Formula, Case, Functional, Remark, Result
near-interface O vacancy with incorporated H in the SiO2/Si(001) stack, "0.5 Å deep in a-SiO2, measured from interface 1", HSE06, one site in one model; this method missed its lab check, transition level above valence band of Si (+1/0) 0.97 eV; transition level above valence band of Si (0/-1) 0.99 eV
a Si vacancy with added 3 H near the interface of Si4O5N2 on Si(001), 1.0 Å into the Si from interface 1, HSE06, one site in one model; one charge is only metastable; this method missed its lab check, transition level above valence band of Si (+2/+1) -0.97 eV
Si3≡Si• center with its central Si replaced by B near the interface between HfO2 and Si(001), "0.7 Å from the bottom HfO2/Si(001) interface (interface 2), on the Si side", TASK, one site in one model; the same calculation in HSE06 missed its lab check, transition level above valence band of Si (0/-1) 0.57 eV
interstitial O near the interface of ZrO2/SiO2 on Si(001), "1.5 Å into the amorphous SiO2 from interface 3, the second interface of SiO2 with ZrO2, bonded to 1 O + 1 Si at charge 0, bonded to 2 Si at charge -2", HSE06, one site in one model; one charge is only metastable; not converged with the cell's size; this method missed its lab check, transition level above valence band of Si (-1/-2) -1.29 eV; transition level below conduction band of Si (-1/-2) 2.41 eV; transition level above valence band of amorphous ZrO2 (-1/-2) 2.01 eV; transition level below conduction band of amorphous ZrO2 (-1/-2) 3.05 eV; transition level above valence band of amorphous SiO2 (-1/-2) 2.54 eV; transition level below conduction band of amorphous SiO2 (-1/-2) 4.93 eV